First-principles data

| Crystal | Symmetry | Method | Remark | Enthalpy of mixing ΔH_mix from the Pm-3m end members Sc3GaO and Bi3GaO [meV per atom] |
|---|---|---|---|---|
| tetragonal Sc2BiGaO | P4/mmm, No. 123 | rMS-RPBEl | doubtful: the cell and its end members may not have kept one structure | -21.39 |